{"compound": "hydroxylated monoclinic HfO2(-111), with 2.3 terminal OH and 2.3 bridging OH per nm²", "system": "I atom (in HfI3; bonded to Hf) of reacted HfI4 (split into HfI3 (on Hf and O) and I (on Hf)), coverage 0.76 per nm²", "method": "HSE06 ΔSCF on r2SCAN+rVV10 geometries", "remark": "not checked against measurements; other products may be lower", "core-level I 3d5/2 binding-energy shift (relative to I bonded to Hf in gaseous HfI4) [eV]": -2.06}
{"compound": "0.5 ML O(3-fold hollow)/Mo(110)-(2×1)", "system": "I atom (bonded to Si) of intact adsorbed SiH2I2, surface concentration Γ = 0.89 nm⁻²", "method": "RPBE ΔSCF on r2SCAN+rVV10 geometries", "remark": "not checked against measurements; at best metastable, as a reacted form is lower", "core-level I 3d5/2 binding-energy shift (relative to I bonded to Si in gaseous SiH2I2, after adding the adsorbate-free surface's work function) [eV]": -1.20}
{"compound": "a-InGaZnO₄ with OH coverage of 6.9 nm⁻²", "system": "I atom (bonded to In of the surface; accepting 2 H bonds from O) of reacted SiH2I2 (split into SiH2 (on O), I (on Zn) and I (on In)), surface concentration Γ = 0.86 nm⁻²", "method": "PBEsol ΔSCF on r2SCAN+rVV10 geometries", "remark": "not checked against measurements; one small patch, and a learned potential made the glass; the surface is metastable, as it has a lower form; other products may be lower", "core-level I 3d5/2 binding-energy shift (relative to I bonded to Si in gaseous SiH2I2) [eV]": -2.14}
{"compound": "Ru(0001) with a quarter monolayer of atomic oxygen adsorbed at hcp hollows in a (2×2) arrangement", "system": "I atom (bonded to 3 Ru of the surface) of reacted HI (split into I (on Ru) and H (on Ru)), surface concentration Γ = 0.99 nm⁻²", "method": "r2SCAN ΔSCF on r2SCAN+rVV10 geometries", "remark": "not checked against measurements; other products may be lower", "core-level I 3d5/2 binding-energy shift (relative to I bonded to H in gaseous HI, after adding the adsorbate-free surface's work function) [eV]": -2.65, "initial-state part of the I 3d5/2 shift (relative to I bonded to H in gaseous HI, after adding the adsorbate-free surface's work function) [eV]": 1.27, "final-state (screening) part of the I 3d5/2 shift (relative to I bonded to H in gaseous HI, after adding the adsorbate-free surface's work function) [eV]": -3.92}
{"compound": "hydroxylated α-cristobalite SiO₂(101) (single silanols, 4.9 OH/nm²)", "system": "I atom (bonded to Zr; one of 4 alike) of intact adsorbed ZrI4, surface concentration Γ = 0.61 nm⁻²", "method": "PBEsol ΔSCF on r2SCAN+rVV10 geometries", "remark": "not checked against measurements", "core-level I 3d5/2 binding-energy shift (relative to I bonded to Zr in gaseous ZrI4) [eV]": -1.11}
{"compound": "bare alpha-Al₂O₃ (0001)", "system": "I atom (bonded to Al of the surface) of reacted TiI4 (split into I3Ti (on Al and O) and I (on Al)), surface concentration Γ = 0.73 nm⁻²", "method": "r2SCAN ΔSCF on r2SCAN+rVV10 geometries", "remark": "not checked against measurements; other products may be lower", "core-level I 3d5/2 binding-energy shift (relative to I bonded to Ti in gaseous titanium tetraiodide) [eV]": -2.58, "initial-state part of the I 3d5/2 shift (relative to I bonded to Ti in gaseous titanium tetraiodide) [eV]": -2.34, "final-state (screening) part of the I 3d5/2 shift (relative to I bonded to Ti in gaseous titanium tetraiodide) [eV]": -0.24}